Simulation summary

Formula & Space group & Theory & Result \\
\hline
LaMgGaTe4 & I222 & r2SCAN meta-GGA & electronic dielectric permittivity εel (r2SCAN meta-GGA) 9.31 \\
WCrO₄ & I4₁md, #109 & HSE06 hybrid DFT & E_f -2.13 eV atom⁻¹ \\
ScCa₃ & Pbcm, #57 & the learned potential PET-MAD, at its own relaxed structure and not DFT's & V0 (MLIP-relaxed structure) 38.52 Å^3/atom; formation energy from a machine learning potential at its own optimized geometries 0.019 eV atom⁻¹; MLIP energy above competing phases (MLIP-relaxed structures) 19 meV/atom \\
IrCuO₂ & Pmmm, #47 & r2SCAN meta-GGA & crystallographic density Dx 10.43 g/cm3; E_compound − E_competing phases 144 meV/atom; energy of cohesion 4.77 eV atom⁻¹; N(EF) 0.26 per eV per atom \\
YSr₂F₇ & P6₃/mmc, #194 & r2SCAN meta-GGA & mean atomic volume 14.7 Å^3/atom \\
Sn₂AlIr₃Ta₃Li(010) surface & Imm2, #44 & r2SCAN meta-GGA & surface formation energy 2.06 J/m² \\
TiPt₂SiS₆ & P2/m, #10 & r2SCAN+rVV10 & mean atomic volume 22.2 Å^3/atom \\
dirubidium tetraborate & P1̄, #2 & r2SCAN meta-GGA & computed energy band gap 5.28 eV \\